DFT results

## gas-phase protolytic ligand exchange between MoF<sub>5</sub> and HN(CH<sub>3</sub>)<sub>2</sub> forming Mo(N(CH<sub>3</sub>)<sub>2</sub>)F<sub>4</sub> and HF
transition-state theory with Eckart tunneling on ωB97M-V//ωB97X-D3(BJ) results
remark: this method missed its lab check on rates; overstated, as the saddle lies below the reactants
common logarithm of the high-pressure limiting rate coefficient in cm³ molecule⁻¹ s⁻¹ at 100 °C: -13.6
common logarithm of the high-pressure limiting rate coefficient in cm³ molecule⁻¹ s⁻¹ at 200 °C: -13.9
common logarithm of the high-pressure limiting rate coefficient in cm³ molecule⁻¹ s⁻¹ at 300 °C: -14.0
common logarithm of the high-pressure limiting rate coefficient in cm³ molecule⁻¹ s⁻¹ at 400 °C: -14.1

## the gas-phase protolysis Ir(hfac)(CO)2 + N2H4 → Ir(NH2NH)(CO)2 + Hhfac, Hhfac: hexafluoroacetylacetone (enol), hfac: hexafluoroacetylacetonate
transition-state theory with Eckart tunneling on PBE0-D3(BJ)//ωB97X-D3(BJ) results
remark: the same calculation in ωB97M-V missed its lab check on rates
common logarithm of the high-pressure limiting rate coefficient in cm³ molecule⁻¹ s⁻¹ at 100 °C: -21.7
common logarithm of the high-pressure limiting rate coefficient in cm³ molecule⁻¹ s⁻¹ at 200 °C: -20.2
common logarithm of the high-pressure limiting rate coefficient in cm³ molecule⁻¹ s⁻¹ at 300 °C: -19.3
common logarithm of the high-pressure limiting rate coefficient in cm³ molecule⁻¹ s⁻¹ at 400 °C: -18.6